First-principles data

When the Sr-vacancy pair (Sr_Hf–V_O) in polar orthorhombic HfO2 (Pca21) (charge +1, spin 1/2, on the O site with 3 Hf at a mean 2.10 Å, about C1 symmetry, nucleus: Hf with 7 O at 2.07 to 2.23 Å, 2.07 Å from the atom with the most spin) is calculated with PBEsol on HSE06 geometries (remark: this charge is never the stable one; the electron may be partly the host's own; the isotropic part lacks core polarization), the isotropic ¹⁷⁷Hf hyperfine coupling a is -10.3 MHz and the axial ¹⁷⁷Hf hyperfine coupling b (A∥ = a + 2b) is -0.52 MHz.